[r2SCAN] ZrTiCN in P4/mmm, Vac_N⁰, supercell of 32 atoms: DOS within ~0.4 eV of E_F = 0.281 states/eV per atom
[MEAM (force field)] Fe₃Mn₂ in C2/m: volume per atom = 12.0 Å^3/atom
[PBEsol] Hf2ZrTiO8 in I-4 (remark: doubtful): average distance d_avg from Zr to the 4 nearest atoms = 2.035 angstrom
[PBEsol] scheelite-type HfSiO₄: a = 4.720 angstrom, unit cell dimension c = 10.41 angstrom, density = 7.749 g/cm³, mean distance to the closest neighbouring atom = 1.736 angstrom, average distance d_avg from Si to the 4 nearest atoms = 1.658 angstrom; vs measured: a = 4.719, c = 10.433 Å (scheelite type), density = 7.76 g/cm³ (scheelite type)
[PBEsol] AlAg(112̄0) slab in P6̄m2, 8.9 Å slab: DOS within ~0.2 eV of E_F = 0.367 states/eV per atom
[MACE-MPA-0 (machine-learned potential)] AlB2-type YB₂, Oᵢ⁰, supercell size: 24 atoms, chemical potential limit: Y-rich: formation energy E_f = -1.91 eV
[PBE+D3(BJ)] GeP in C2/m, ultrathin sheet, 1 ML (remark: doubtful: the result may owe much to the strain of another method's geometry): EA = 4.13 eV
[LDA] Ba₂N in R3̄m: DOS within ~0.2 eV of E_F = 0.660 states/eV per atom, Fermi-surface average of v_F = 2.987 10⁵ m/s
[PBEsol] FeLiSSe(112̄0) slab in P3m1, 8.8 Å slab (remark: doubtful): work function = 4.23 eV
[PBE] Hf₄CN₃ in Pm3̄m: compression modulus = 263 GPa
[PBEsol] HfZrN2 in P-6m2, neutral Zr vacancy, 36-atom cell, from the pure elements: formation energy E_f = 4.38 eV
[LDA] Zn₄MgS₄O in Imm2 (remark: doubtful: it includes the strain energy of another functional's geometry): alloy formation enthalpy from the Imm2 parent compounds MgZn₄O₅ and MgZn₄S₅ = -10.67 meV/atom